According to r²SCAN, Ti$_{12}$InGa$_{3}$ in No. 47 has a mean Bader basin volume (Ti) of 14.2 Å³, a mean Bader basin volume (In) of 26.5 Å³ and a mean Bader basin volume (Ga) of 23.7 Å³.
According to r²SCAN, Pd$_{6}$SiBi$_{2}$ in No. 71 has a mean Bader basin volume (Pd) of 18.9 Å³, a mean Bader basin volume (Si) of 10.0 Å³ and a mean Bader basin volume (Bi) of 23.0 Å³.
At the r2SCAN+rVV10 level, gallium germanium telluride in No. 166 shows a mean Bader basin volume (Ga) of 18.6 Å³, a mean Bader basin volume (Ge) of 24.0 Å³ and a mean Bader basin volume (Te) of 40.4 Å³.
According to r²SCAN, Sr$_{3}$RhTi$_{2}$O$_{9}$ in No. 123 has a mean Bader basin volume (Sr) of 15.5 Å³, a mean Bader basin volume (Rh) of 10.2 Å³, a mean Bader basin volume (Ti) of 6.7 Å³ and a mean Bader basin volume (O) of 12.2 Å³.
At the r²SCAN level, Y$_{2}$RhIn in No. 123 shows a mean Bader basin volume (Y) of 16.4 Å³, a mean Bader basin volume (Rh) of 27.6 Å³ and a mean Bader basin volume (In) of 33.1 Å³.
According to r²SCAN, Pd$_{8}$Sn$_{2}$B in No. 71 has a mean Bader basin volume (Pd) of 16.1 Å³, a mean Bader basin volume (Sn) of 15.7 Å³ and a mean Bader basin volume (B) of 7.2 Å³.
According to r²SCAN, Ti7Bi4 in C2/m has a mean Bader basin volume (Ti) of 14.3 Å³ and a mean Bader basin volume (Bi) of 33.8 Å³.
According to r2SCAN+rVV10, SrSn5Br12 in C2/m has a mean Bader basin volume (Sr) of 19.4 Å³, a mean Bader basin volume (Sn) of 23.8 Å³ and a mean Bader basin volume (Br) of 39.3 Å³.
At the r²SCAN level, diopside-type CaMgGe$_{2}$O$_{6}$ shows a mean Bader basin volume (Ca) of 11.7 Å³, a mean Bader basin volume (Mg) of 4.6 Å³, a mean Bader basin volume (Ge) of 7.7 Å³ and a mean Bader basin volume (O) of 14.5 Å³.
At the r2SCAN+rVV10 level, BaNiNpSe$_{3}$ in No. 63 shows a mean Bader basin volume (Ba) of 26.5 Å³, a mean Bader basin volume (Ni) of 14.5 Å³, a mean Bader basin volume (Np) of 20.6 Å³ and a mean Bader basin volume (Se) of 30.4 Å³.
At the r²SCAN level, Ir$_{5}$Ga$_{6}$ in No. 71 shows a mean Bader basin volume (Ir) of 18.8 Å³ and a mean Bader basin volume (Ga) of 11.1 Å³.
At the r²SCAN level, Cs$_{3}$Tl(SeO$_{4}$)$_{2}$ in No. 164 shows a mean Bader basin volume (Cs) of 35.9 Å³, a mean Bader basin volume (Tl) of 27.5 Å³, a mean Bader basin volume (Se) of 8.6 Å³ and a mean Bader basin volume (O) of 18.3 Å³.
According to r2SCAN+rVV10, SrCaMgAs$_{2}$ in No. 36 has a mean Bader basin volume (Sr) of 21.1 Å³, a mean Bader basin volume (Ca) of 14.3 Å³, a mean Bader basin volume (Mg) of 7.0 Å³ and a mean Bader basin volume (As) of 44.5 Å³.
According to r²SCAN, Zr$_{4}$AlC$_{2}$ in No. 63 has a mean Bader basin volume (Zr) of 15.2 Å³, a mean Bader basin volume (Al) of 25.4 Å³ and a mean Bader basin volume (C) of 15.6 Å³.
According to r2SCAN+U, CsCoAcF$_{6}$ in No. 74 has a mean Bader basin volume (Cs) of 36.0 Å³, a mean Bader basin volume (Co) of 9.8 Å³, a mean Bader basin volume (Ac) of 21.8 Å³ and a mean Bader basin volume (F) of 15.9 Å³.
According to r²SCAN, Li$_{4}$Ba$_{2}$GeSi in No. 25 has a mean Bader basin volume (Li) of 4.2 Å³, a mean Bader basin volume (Ba) of 33.6 Å³, a mean Bader basin volume (Ge) of 57.6 Å³ and a mean Bader basin volume (Si) of 57.7 Å³.
According to r²SCAN, TaPd$_{7}$Pt$_{4}$ in No. 2 has a mean Bader basin volume (Ta) of 12.1 Å³, a mean Bader basin volume (Pd) of 14.7 Å³ and a mean Bader basin volume (Pt) of 16.7 Å³.
According to r²SCAN, Sc$_{11}$Nb$_{3}$O$_{24}$ in No. 1 has a mean Bader basin volume (Sc) of 8.4 Å³, a mean Bader basin volume (Nb) of 9.0 Å³ and a mean Bader basin volume (O) of 13.0 Å³.
At the r2SCAN+rVV10 level, SrHgCl$_{6}$ in No. 2 shows a mean Bader basin volume (Sr) of 18.5 Å³, a mean Bader basin volume (Hg) of 22.6 Å³ and a mean Bader basin volume (Cl) of 30.7 Å³.
At the r²SCAN level, Bi$_{2}$CmTiNbO$_{9}$ in No. 4 shows a mean Bader basin volume (Bi) of 18.8 Å³, a mean Bader basin volume (Cm) of 15.8 Å³, a mean Bader basin volume (Ti) of 7.0 Å³, a mean Bader basin volume (Nb) of 9.1 Å³ and a mean Bader basin volume (O) of 12.9 Å³.
At the r²SCAN level, Ir$_{5}$InGa$_{4}$ in No. 123 shows a mean Bader basin volume (Ir) of 18.3 Å³, a mean Bader basin volume (In) of 14.4 Å³ and a mean Bader basin volume (Ga) of 9.7 Å³.
According to r²SCAN, Pd3InSn2 in P21/m has a mean Bader basin volume (Pd) of 19.4 Å³, a mean Bader basin volume (In) of 20.1 Å³ and a mean Bader basin volume (Sn) of 19.8 Å³.
According to r²SCAN, Ba$_{2}$AgZn$_{5}$ in No. 63 has a mean Bader basin volume (Ba) of 27.4 Å³, a mean Bader basin volume (Ag) of 30.9 Å³ and a mean Bader basin volume (Zn) of 21.3 Å³.
At the r2SCAN+U level, FeVO4 in Cmcm shows a mean Bader basin volume (Fe) of 7.6 Å³, a mean Bader basin volume (V) of 7.6 Å³ and a mean Bader basin volume (O) of 14.1 Å³.
According to r²SCAN, SrY$_{2}$F$_{8}$ in No. 5 has a mean Bader basin volume (Sr) of 16.2 Å³, a mean Bader basin volume (Y) of 11.8 Å³ and a mean Bader basin volume (F) of 12.8 Å³.
According to r2SCAN+U, La2MgNiO6 in C2/m has a mean Bader basin volume (La) of 17.1 Å³, a mean Bader basin volume (Mg) of 4.2 Å³, a mean Bader basin volume (Ni) of 6.4 Å³ and a mean Bader basin volume (O) of 11.5 Å³.
According to r²SCAN, YPd2O4 in I41/a has a mean Bader basin volume (Y) of 11.8 Å³, a mean Bader basin volume (Pd) of 13.4 Å³ and a mean Bader basin volume (O) of 11.0 Å³.
At the r²SCAN level, Ti$_{2}$Ga$_{2}$Al in No. 83 shows a mean Bader basin volume (Ti) of 12.0 Å³, a mean Bader basin volume (Ga) of 19.5 Å³ and a mean Bader basin volume (Al) of 14.7 Å³.
According to r²SCAN, Ba$_{3}$Al$_{2}$Si$_{4}$ in No. 12 has a mean Bader basin volume (Ba) of 28.8 Å³, a mean Bader basin volume (Al) of 14.6 Å³ and a mean Bader basin volume (Si) of 31.5 Å³.
At the r2SCAN+rVV10 level, PbSn$_{2}$I$_{6}$ in No. 166 shows a mean Bader basin volume (Pb) of 26.5 Å³, a mean Bader basin volume (Sn) of 25.3 Å³ and a mean Bader basin volume (I) of 48.6 Å³.
At the r2SCAN+rVV10 level, CsKBr$_{2}$F$_{2}$ in No. 107 shows a mean Bader basin volume (Cs) of 32.8 Å³, a mean Bader basin volume (K) of 21.3 Å³, a mean Bader basin volume (Br) of 34.6 Å³ and a mean Bader basin volume (F) of 17.1 Å³.
According to r²SCAN, BaCoIrP$_{2}$ in No. 119 has a mean Bader basin volume (Ba) of 25.0 Å³, a mean Bader basin volume (Co) of 11.6 Å³, a mean Bader basin volume (Ir) of 19.1 Å³ and a mean Bader basin volume (P) of 19.2 Å³.